[r2SCAN meta-GGA] Bi2PbSnO6 [R-3] (remark: without LO-TO splitting): highest-frequency Γ mode without LO–TO splitting = 609 cm⁻¹
[PET-MAD-S 1.6 (machine-learned potential)] Ga₂C [P6₃/mmc, hexagonal] (remark: without LO-TO splitting): highest-frequency Γ mode without LO–TO splitting = 566 cm⁻¹
[rigid-ion Morse (force field)] ZnSiO3 [R3c] (remark: without LO-TO splitting): highest-frequency Γ mode without LO–TO splitting = 936 cm⁻¹
[r2SCAN meta-GGA] SrTiF₆ [R-3m, rhombohedral], -0.75% (0001) biaxial strain: cell volume per atom = 12.8 A^3/atom
[DFT-LDA] CaPdGeSi2 [I4mm]: density of states N(E) averaged over approximately E_F ± 0.2 eV = 0.281 states/eV per atom
[rVV10] ordered In₁.₅Al₀.₅Te₃ [Cm, monoclinic] (remark: without LO-TO splitting): highest-frequency Γ mode without LO–TO splitting = 348 cm⁻¹
[WC] Ta₃Nb₄ [I4/mmm, tetragonal], under biaxial strain of -2.4% in the (001) plane, other dimensions fixed: density of states N(E) averaged over approximately E_F ± 0.2 eV = 1.429 states/eV per atom
[r²SCAN+D4] Ga2TeS [P63mc], +2.4% biaxial strain in the (0001) plane, other dimensions held: E_strain = 9.595 meV per atom, average in-plane normal stress (+ tensile, − compressive) = 2.541 GPa
[DFT (PBEsol)] CdZn₄SeTe₄ [Imm2, orthorhombic] (remark: doubtful): mean electronic dielectric constant ε_∞ = 8.853, n_avg (long-wavelength limit, mean over directions) = 2.975
[WC] CuAgZn₂ [Fm-3m, cubic]: cell volume per atom = 13.9 A^3/atom
[r²SCAN+D3(BJ)-ATM] CGa₄Cl₆O [R3m, rhombohedral]: average electron effective mass = 1.23 mₑ
[MACE-MPA-0 (machine-learned potential)] Li₆As₂O₆SeS [R3, rhombohedral] (remark: doubtful: it relaxed to a cell whose proportions differ from the given one's by over 8%; without LO-TO splitting): highest-frequency Γ mode without LO–TO splitting = 957 cm⁻¹
[r²SCAN-L] Ti6AlSb2 [P-62m]: theoretical energy gap = 0.00 eV
[DFT-LDA] In₄AlN₃Sb₂ [Cm, monoclinic]: density of states N(E) averaged over approximately E_F ± 0.4 eV = 0.218 states/eV per atom
[HSE06 hybrid DFT] Ta₂In [I4/mmm, tetragonal], lattice fixed to that of V₂In (remark: without LO-TO splitting): highest-frequency Γ mode without LO–TO splitting = 234 cm⁻¹
[r2SCAN meta-GGA] Cd₄BeSeTe₄ [R3m, rhombohedral]: average electron effective mass = 0.13 mₑ
[DFT (PBEsol)] Cd₂PbZnSe₄ [I-42m, tetragonal]: E_form = -0.49 eV atom⁻¹
[HISS] Rh₂ZnAl [Fm-3m, cubic], +2% [001] uniaxial strain, lateral dimensions fixed: theoretical energy gap = 0.00 eV
[SevenNet-l3i5 (machine-learned potential)] BaLa₂ZrO₆ [R3, rhombohedral]: elastic constant C44 = 32.45 GPa, Poisson's ratio ν_H in the Hill approximation = 0.337, longitudinal sound speed in the polycrystalline material = 5.115 km/s, transverse acoustic velocity v_T in polycrystalline form = 2.538 km/s, elastic-constant Debye temperature T_D = 326.9 K
[BEEF-vdW] NbAl [Cm]: theoretical energy gap = 0.00 eV
[r2SCAN meta-GGA] Sr₄OSe₃ [Pmmm, orthorhombic]: harmonic mean of the directional hole effective masses = 0.632 mₑ
[PBEsol+SOC] NiAgAl [Cmcm, orthorhombic], lattice fixed to that of NiCuAl: density of states N(E) averaged over approximately E_F ± 0.2 eV = 0.267 states/eV per atom
[DFT (PBEsol)] In₂GaAlSb₂P₂ [P1, triclinic]: theoretical energy gap = 0.60 eV
[HSE06 hybrid DFT] BaSr₂CaO₄ [Cmmm, orthorhombic]: theoretical energy gap = 4.18 eV